Calculated properties

* SrSbO₂Cl in Cmcm, orthorhombic: MACE-MPA-0 (machine-learned potential) VRH shear modulus G 24.79 GPa, E_Hill 63.08 GPa, Poisson's ratio from the Hill-averaged bulk and shear moduli 0.272, longitudinal sound speed in the polycrystalline material 4.105 km s⁻¹, transverse elastic wave velocity in the polycrystal 2.297 km s⁻¹, Debye temperature from elastic constants 282.5 K
* Cu2Au2SnPbO4 in C2: SevenNet-l3i5 (machine-learned potential) VRH shear modulus G 12.09 GPa, E_Hill 32.67 GPa, Poisson's ratio from the Hill-averaged bulk and shear moduli 0.351, longitudinal sound speed in the polycrystalline material 2.348 km s⁻¹, transverse elastic wave velocity in the polycrystal 1.125 km s⁻¹, Debye temperature from elastic constants 150.0 K
* NiMoFe₂Ta₂ in C2/m, monoclinic: PET-OMat-S (machine-learned potential) VRH shear modulus G 85.06 GPa, E_Hill 223.5 GPa, maximum zone-centre phonon frequency ω_max of the modelled cell 346.2 1/cm, E_mix (ref. Ta₂Fe₃Ni and Ta₂Mo₃Ni, both R3̄m) 26.00 meV atom⁻¹, Poisson's ratio from the Hill-averaged bulk and shear moduli 0.314, longitudinal sound speed in the polycrystalline material 5.005 km s⁻¹
* TiCu₂Te₃ in Imm2, orthorhombic: SevenNet-0 (machine-learned potential) VRH shear modulus G 7.62 GPa, E_Hill 21.55 GPa, Poisson's ratio from the Hill-averaged bulk and shear moduli 0.414, longitudinal sound speed in the polycrystalline material 3.055 km s⁻¹, transverse elastic wave velocity in the polycrystal 1.172 km s⁻¹, Debye temperature from elastic constants 130.6 K
* AgCdScY in P4mm, tetragonal: PET-MAD-S 1.6 (machine-learned potential) VRH shear modulus G 30.98 GPa, E_Hill 80.53 GPa, C11 90.38 GPa, C12 53.62 GPa, C13 53.98 GPa, C33 100.4 GPa
* Sc2Al3N5 in Imm2: PBEsol VRH shear modulus G 67.32 GPa, E_Hill 178.2 GPa, Poisson's ratio from the Hill-averaged bulk and shear moduli 0.324, longitudinal sound speed in the polycrystalline material 8.738 km s⁻¹, transverse elastic wave velocity in the polycrystal 4.463 km s⁻¹
* SnPt₅Sb in P4/mmm, tetragonal: PET-OMat-S (machine-learned potential) VRH shear modulus G 50.62 GPa, E_Hill 138.2 GPa, C11 225.9 GPa, C12 149.0 GPa, C13 139.0 GPa, C33 233.4 GPa
* LiSr2AgSb2 in P-6m2: MACE-MPA-0 (machine-learned potential) VRH shear modulus G 26.81 GPa, E_Hill 65.04 GPa, C11 84.00 GPa, C12 22.96 GPa, C13 22.14 GPa, C33 48.62 GPa
* In2AlGaS4 in I-42m: PET-MAD-S 1.6 (machine-learned potential) VRH shear modulus G 21.81 GPa, E_Hill 54.96 GPa, C11 68.98 GPa, C12 27.91 GPa, C13 8.50 GPa, C33 118.8 GPa
* Cs3TeO4H in P-43m: MACE-MPA-0 (machine-learned potential) VRH shear modulus G 8.56 GPa, E_Hill 22.13 GPa, C11 29.27 GPa, C12 12.07 GPa, C44 8.53 GPa, Poisson's ratio from the Hill-averaged bulk and shear moduli 0.293
* In3P2As in C222: GFN1-xTB (tight binding) VRH shear modulus G 21.25 GPa, E_Hill 57.25 GPa, maximum zone-centre phonon frequency ω_max of the modelled cell 337.3 1/cm, Poisson's ratio from the Hill-averaged bulk and shear moduli 0.347, empirically predicted hardness HV 3.209 GPa, longitudinal sound speed in the polycrystalline material 4.291 km s⁻¹
* Ba2Al7Sn in P-4m2: PET-OMat-S (machine-learned potential) VRH shear modulus G 26.39 GPa, E_Hill 67.03 GPa, C11 69.98 GPa, C12 36.09 GPa, C13 36.26 GPa, C33 81.29 GPa